DFT results

SrZrSeO₆ (P312) by GW (G₀W₀@PBEsol) -> calculated lowest direct bandgap 4.127 eV
PbS2 (Pnnm) by DFT (PBEsol) -> lowest Γ-point phonon frequency excluding acoustic modes (imaginary reported as negative) -47.24 cm⁻¹
Ga₃In₂Bi₅ (I-4m2), +1.6% isotropic strain within the (100) plane by PET-OMat-S (machine-learned potential) -> lowest Γ-point phonon frequency excluding acoustic modes (imaginary reported as negative) 22.50 cm⁻¹
Y₃Zn₂Ga (P-3m1) by DFT (PBEsol) -> C33 141.1 GPa, C44 34.05 GPa, unscreened plasma energy averaged over polarisation directions 3.500 eV, Drude plasma frequency for light polarized in the basal plane 3.593 eV, c-axis unscreened plasma energy 3.307 eV, bulk resistivity × MFP, directional mean 15.00 10⁻¹⁶ Ω m²